Computed values

| Compound | Space group | Method | Lowest Γ-point phonon frequency excluding acoustic modes (imaginary reported as negative) [cm⁻¹] |
|---|---|---|---|
| Al2CuNiRu | No. 107 | PET-OMat-S (machine-learned potential) | 135.6 |
| Zr6CN2 | No. 162 | DFT-PBEsol | 149.1 |
| CrLi2NaO4 | No. 121 | PET-OMat-S (machine-learned potential) | 137.6 |
| Ni3MnMg2 | No. 194 | DFT (r2SCAN) | 107.2 |
| In3CuAu2Y2Ca | No. 38 | DFT-PBEsol | 78.07 |
| Sr5O4 | No. 87 | DFT-PBEsol | 100.7 |
| Al7Ta6 | No. 166 | DFT-PBEsol | 80.03 |
| NiY2N2 | No. 139 | MACE-MPA-0 (machine-learned potential) | 131.8 |
| Ir2FeMg | No. 225 | rVV10 | 139.2 |
| AlFeRuTi | No. 216 | DFT (r2SCAN) | 112.4 |
| Rh2AsBi | No. 14 | DFT-PBEsol | 58.40 |
| ordered Cd0.5Zn0.5Se0.75Te0.25 | No. 160 | DFT-PBEsol | 28.95 |
| Mn4CuAl5 | P4/mmm | DFT-PBEsol | 90.91 |
| Mg2Cd3S3Se2 | R3m | DFT-PBEsol | 26.68 |
| Al4GaPt | No. 141 | PET-OMat-S (machine-learned potential) | 100.8 |
| SrCuInS3 | P21/m | SevenNet-0 (machine-learned potential) | 48.04 |
| CoBa2N2 | No. 12 | MACE-MPA-0 (machine-learned potential) | 56.03 |
| GaZr4PN2 | No. 187 | PET-OMat-S (machine-learned potential) | 92.16 |
| In3P2As | No. 9 | DFT-PBEsol | 46.95 |
| CrV7 | No. 139 | PET-OMat-S (machine-learned potential) | 131.4 |
| ScInTe3 | Cmc21 | rVV10 | 30.97 |
| Pd5Mo | No. 189 | DFT-PBEsol | 111.1 |
| SnCs2Cl2At2 | No. 139 | DFT-PBEsol | 20.49 |
| Ga9Ag2Mg3 | No. 12 | DFT-PBEsol | 35.43 |
| PtCuCaGe2 | No. 119 | DFT-PBEsol | 33.34 |
| CrW3 | No. 225 | DFT (LDA) | 174.8 |
| ordered ScPtGa1.5Al0.5 | No. 8 | DFT-PBEsol | 87.44 |
| Au4BaAs2 | No. 12 | MACE-MPA-0 (machine-learned potential) | 34.04 |
| CuAsSe2 | Pna21 | DFT-PBEsol | 40.46 |
| RuLi2Br6 | No. 162 | rVV10 | 52.41 |
| Ti4NiGe3 | I4/mcm | DFT-PBEsol | 88.26 |
| Mn6V5Si | No. 65 | DFT-PBEsol | 176.3 |